| formula | space group | theory | result |
|---|---|---|---|
| Cs2Li3InO4 | Ibam | the study of doping limits (r2SCAN, against HSE06's band edges) | p-type pinning level E_pin − E_VBM 0.86 eV; n-type doping limit (E_CBM − E_F) 1.19 eV |
| SrCaBe4As4 | P-3m1 | the study of doping limits (r2SCAN+rVV10, against HSE06's band edges) | p-type pinning level E_pin − E_VBM -1.08 eV; n-type doping limit (E_CBM − E_F) 0.10 eV |
| Cu2ZrCl6 | C2 | the study of doping limits (r2SCAN, against HSE06's band edges) | p-type pinning level E_pin − E_VBM 0.82 eV; n-type doping limit (E_CBM − E_F) 1.75 eV |
| RbLiO | Pnma | the study of doping limits (r2SCAN, against HSE06's band edges) | p-type pinning level E_pin − E_VBM -0.15 eV; n-type doping limit (E_CBM − E_F) 0.70 eV |
| Ba3AlN3 | P63/m | the study of doping limits (r2SCAN, against HSE06's band edges) | p-type pinning level E_pin − E_VBM 0.34 eV; n-type doping limit (E_CBM − E_F) -1.13 eV |
| LiCaN | Pnma | the study of doping limits (r2SCAN, against HSE06's band edges) | p-type pinning level E_pin − E_VBM 0.20 eV; n-type doping limit (E_CBM − E_F) -0.23 eV |
| CsYMgSe3 | Cmcm | the study of doping limits (r2SCAN, against HSE06's band edges) | p-type pinning level E_pin − E_VBM 0.16 eV; n-type doping limit (E_CBM − E_F) 0.09 eV |
| Li3SbSe4 | P-43m | the study of doping limits (r2SCAN+rVV10, against HSE06's band edges) | p-type pinning level E_pin − E_VBM 0.67 eV; n-type doping limit (E_CBM − E_F) 0.33 eV; min(n-type doping limit below CBM, p-type doping limit above VBM) 0.33 eV |
| Cs2ZnO2 | I4/mmm | the study of doping limits (r2SCAN, against HSE06's band edges) | p-type pinning level E_pin − E_VBM 0.56 eV; n-type doping limit (E_CBM − E_F) -0.19 eV |
| CsLuS2 | R-3m | the study of doping limits (r2SCAN+rVV10, against HSE06's band edges) | p-type pinning level E_pin − E_VBM -0.36 eV; n-type doping limit (E_CBM − E_F) -0.78 eV |
| Li3Cu5Ge4O12 | P2/m | the study of doping limits (r2SCAN, against HSE06's band edges) | p-type pinning level E_pin − E_VBM 0.54 eV; n-type doping limit (E_CBM − E_F) 1.47 eV |
| CsYS2 | R-3m | the study of doping limits (r2SCAN, against HSE06's band edges) | p-type pinning level E_pin − E_VBM -0.07 eV; n-type doping limit (E_CBM − E_F) -0.67 eV |
| NaLiS | P4/nmm | the study of doping limits (r2SCAN, against HSE06's band edges) | p-type pinning level E_pin − E_VBM -0.07 eV; n-type doping limit (E_CBM − E_F) 0.41 eV |
| SrSc2Se4 | Pnma | the study of doping limits (r2SCAN+rVV10, against HSE06's band edges) | p-type pinning level E_pin − E_VBM -0.20 eV; n-type doping limit (E_CBM − E_F) -0.42 eV |
| LaBN2 | R-3c | the study of doping limits (r2SCAN, against HSE06's band edges) | p-type pinning level E_pin − E_VBM 0.76 eV; n-type doping limit (E_CBM − E_F) -0.12 eV; higher of the two doping limits, each measured into the gap from its band edge 0.76 eV |
| cubic antiperovskite Mg3AsN | - | the study of doping limits (r2SCAN, against HSE06's band edges) | p-type pinning level E_pin − E_VBM -0.18 eV; n-type doping limit (E_CBM − E_F) 0.26 eV |